Calculated properties

Calculations on a neutral vacant P site (VP) (site 3 of 3) in monoclinic Mg5P8 (C2/m, #12) (P-rich limit, 26-atom supercell) with HSE06 hybrid DFT (remark: doubtful: it includes the strain energy of another functional's geometry) yield a ΔEf of 1.70 eV.
Calculations on a neutral vacant S site (VS) (site 2 of 8) in trigonal ordered Mg0.25Hg0.125Zn0.625S (P3m1, #156) (64-atom supercell, elemental reference states) with mBEEF (remark: doubtful: it includes the strain energy of another functional's geometry) yield a ΔEf of 2.23 eV.
With GGA-PBEsol, we obtain for a neutral H interstitial in BaRh2B2 (I4/mmm) (25-atom cell, from the pure elements) a ΔEf of -0.62 eV.
Calculations on a neutral vacant K site (VK) (12-fold site) in γ-potassium carbonate (24-atom supercell, elemental reference states) with r2SCAN meta-GGA yield a ΔEf of 4.13 eV.